At the LDA level, I2Br (C2) ([010] axis strained uniaxially by +3%) shows a volume of 35.8 Å³/atom.